Calculations on Ca3Pt3Ga8 (space group Immm, No. 71) with DFT-r2SCAN yield a unscreened plasma energy of free electrons of 4.11 eV, a least unscreened plasma energy over polarisations of 3.46 eV, a lowest plasmon of 13.90 eV, a sunlight absorbed by an opaque piece of 41 %, a daylight through a 10 nm film of 20 % and a width of hyperbolic range of 0.00 eV.